ScZr$_4$ (C2/m), niobium at the zirconium position, 1/24 substitution by hybrid DFT (HSE06) -> electronic density of states near the Fermi level (within about 0.4 eV) 1.138 states/eV per atom
Zr$_4$AuGa (P4/mcc) by r2SCAN+SOC -> electronic density of states near the Fermi level (within about 0.4 eV) 1.069 states/eV per atom
ZrCoGe (Pnma) by optPBE-vdW -> electronic density of states near the Fermi level (within about 0.4 eV) 0.726 states/eV per atom
Hf$_8$C$_2$N$_3$ (C2/m) by HISS -> electronic density of states near the Fermi level (within about 0.4 eV) 0.300 states/eV per atom
Au$_3$Cu$_3$Ga (P6$_3$/m) by DFT (PBEsol) -> electronic density of states near the Fermi level (within about 0.4 eV) 0.288 states/eV per atom
ordered CoAs$_{0.25}$Sb$_{0.75}$ (Pmm2), bismuth at the arsenic position, 1/4 substitution by DFT (r2SCAN) -> electronic density of states near the Fermi level (within about 0.4 eV) 0.670 states/eV per atom
Y$_2$RuIr$_3$Ga$_4$ (P-4m2) by DFT-LDA -> electronic density of states near the Fermi level (within about 0.4 eV) 0.509 states/eV per atom
V$_6$IrRh (Pm-3) by mBEEF -> electronic density of states near the Fermi level (within about 0.4 eV) 0.800 states/eV per atom
skutterudite RhP$_3$ by hybrid DFT (HSE06) -> electronic density of states near the Fermi level (within about 0.4 eV) 0.099 states/eV per atom
Rh$_2$Sn$_3$Pb (Fmm2) by DFT (PBEsol) -> electronic density of states near the Fermi level (within about 0.4 eV) 0.438 states/eV per atom, excess enthalpy over a mechanical mixture of I4/mcm RhSn$_2$ and I4/mcm RhPb$_2$ 13.25 meV per atom
Y$_2$Au$_2$Si$_3$ (P2$_1$/m), neutral gold-on-silicon antisite defect (3-fold site), 28 atoms per supercell by HSEsol -> electronic density of states near the Fermi level (within about 0.4 eV) 0.224 states/eV per atom
MoNiB$_2$ (Pnma) by DFT (PBEsol) -> electronic density of states near the Fermi level (within about 0.4 eV) 0.283 states/eV per atom, arithmetic mean of the Voigt and Reuss shear moduli 161.8 GPa, VRH Young's modulus 407.8 GPa, ν$_H$ 0.260, polycrystalline longitudinal sound velocity 7.889 km s⁻¹, aggregate shear-wave velocity V$_S$ 4.493 km s⁻¹